First-principles data

Q: What does r²SCAN give for the (11-20) delafossite copper(I) gallium oxide surface (against: water)?
A: The semilocal IP is 4.75 eV and the semi-local DFT electron affinity (EA) is 3.41 eV.